hybrid DFT (HSE06) run on PdPtIn2 (Fm-3m) (remark: without LO-TO splitting) finished: top zone-centre optical mode = 146 cm^-1
DFT-PBEsol run on K₅AuI₄ (No. 139) (remark: without LO-TO splitting) finished: top zone-centre optical mode = 128 cm^-1
DFT (r2SCAN) run on ZrMoZn₄ (No. 216), biaxial ε_∥ = -0.5%, (111) plane finished: lowest zone-center optical phonon frequency (negative if imaginary) = 104.4 cm^-1
hybrid DFT (HSE06) run on LiTi₂IO₆ (No. 146) (remark: without LO-TO splitting) finished: top zone-centre optical mode = 778 cm^-1